First-principles data

When a neutral Ti-on-Pt antisite (site 1 of 2) in TiPt3Se8 [P-3m1] (36-atom cell, from the pure elements) is calculated with r²SCAN (remark: doubtful: it includes the strain energy of another functional's geometry), the ΔEf is -1.82 eV. We ran GGA-PBEsol on a neutral gallium-on-aluminum antisite (site 5 of 5) in Zn3GaAl12 [P4/mmm] (32-atom host supercell, chemical potentials taken from the elemental phases) and found that its ΔEf is 0.06 eV. When a neutral gallium-on-indium antisite (next to 1 In and 3 S) in InGaSTe [Pm] (32-atom host supercell, chemical potentials taken from the elemental phases) is calculated with GAM (remark: doubtful: it includes the strain energy of another functional's geometry), the ΔEf is -0.50 eV. When a neutral bromine vacancy (site 1 of 6) in RbAg3Br6 [P1] (30-atom host supercell, chemical potentials taken from the elemental phases) is calculated with SOGGA11 (remark: doubtful: it includes the strain energy of another functional's geometry), the ΔEf is -0.27 eV. We ran HSE on a neutral scandium vacancy in ScAgTe2 [R3m] (28-atom host supercell, chemical potentials taken from the elemental phases) (remark: doubtful: it includes the strain energy of another functional's geometry) and found that its ΔEf is 5.91 eV. We ran GGA-PBEsol on a neutral Si vacancy in CaFe2SiP [I4mm] (25-atom cell, from the pure elements) and found that its ΔEf is 3.66 eV. When a neutral cadmium vacancy in Na6CdGe2 [C2/m] (36-atom host supercell, chemical potentials taken from the elemental phases) is calculated with MS-B86bl (remark: doubtful: it includes the strain energy of another functional's geometry), the ΔEf is 1.20 eV. We ran SCAN+rVV10 on a neutral arsenic-on-antimony antisite (site 2 of 3) in Ga7AsSb6 [Imm2] (28-atom host supercell, chemical potentials taken from the elemental phases) (remark: doubtful: it includes the strain energy of another functional's geometry) and found that its ΔEf is -0.24 eV. When neutral oxygen at an interstitial site in GeSi13C2 [Cm] (32-atom host supercell, chemical potentials taken from the elemental phases) is calculated with rSCAN (remark: doubtful: it includes the strain energy of another functional's geometry), the ΔEf is -3.33 eV. When a neutral Te-on-Sr antisite (next to 2 Bi and 4 Te) in Sr4BiTe3 [Pm-3m] (32-atom cell, from the pure elements) is calculated with GGA-PBEsol, the ΔEf is 3.26 eV. We ran r²SCAN+D4 on a neutral strontium vacancy in SrMg6Ga2 [P4/mmm] (36-atom host supercell, chemical potentials taken from the elemental phases) (remark: doubtful: it includes the strain energy of another functional's geometry) and found that its ΔEf is 2.95 eV. We ran r²SCAN+D4 on a neutral arsenic vacancy (next to 1 Al and 3 Ga) in Ga2AlNAs2 [Cm] (36-atom host supercell, chemical potentials taken from the elemental phases) and found that its ΔEf is 3.22 eV. We ran r²SCAN on a neutral Te vacancy (site 1 of 4) in MgCd7Te8 [Fmm2] (32-atom cell, from the pure elements) and found that its ΔEf is 2.94 eV. We ran GGA-PBEsol on a neutral native cobalt interstitial in Sc3RuCoGa4 [P3] (27-atom host supercell, chemical potentials taken from the elemental phases) and found that its ΔEf is 1.58 eV. When a neutral tantalum vacancy in HfTa2C2 [Immm] (35-atom host supercell, chemical potentials taken from the elemental phases) is calculated with HSE (remark: doubtful: it includes the strain energy of another functional's geometry), the ΔEf is 5.11 eV. When a neutral strontium vacancy in SrCa3Zn2 [P4mm] (24-atom host supercell, chemical potentials taken from the elemental phases) is calculated with r²SCAN, the ΔEf is 1.53 eV.